Simulation summary

VCrBa2SO5 (I4mm) | LAK (remark: not the ground state) | magnetic moment 0.30 μB per atom
NbRu2Al (Fm-3m), +1.5% uniaxial strain along [111] | HISS (remark: doubtful) | calculated band gap 0.52 eV
ScNi4Cd (F-43m) | HSE | density of states within about 0.2 eV of the Fermi level 0.412 states/eV per atom
Pb2RbCsBr6 (Pmn2_1) | rMS-RPBEl (remark: doubtful: it relaxed to a cell whose proportions differ from the given one's by over 8%) | volume 43.1 Å³ per atom
BeZn3Se2Te2 (Pmm2) | GGA-PBEsol | static dielectric constant 10.5
SrH2PbO2BrCl (Cm), uniaxial strain ∥ [100]: +1% | r²SCAN | lowest optical phonon at the zone centre (negative if imaginary) 50.05 cm⁻¹ | mean electronic relative permittivity 3.518 | long-wavelength refractive index (mean over directions) 1.876
SrBaI2Br2 (Pmn2_1) | GGA-PBEsol | formation energy -2.19 eV per atom
Mn3HgSe3Te (P3m1) | M06-SX (remark: not the ground state) | largest spin moment on one atom 4.594 μB
Zn2LaMg2 (I4/mmm) | HISS+SOC | density of states within about 0.2 eV of the Fermi level 0.594 states/eV per atom
MgBaTeSe (Pm) | GGA-PBEsol | static dielectric constant 20.9
alpha-Si3N4 (P31c), +4.5% shear strain between [0001] and [11-20] | GFN1-xTB (tight binding) | energy relative to the unstrained cell 5.933 meV/atom | shear stress 3.699 GPa
Ga2Mn (P6/mmm) | optPBE-vdW | volume 15.8 Å³ per atom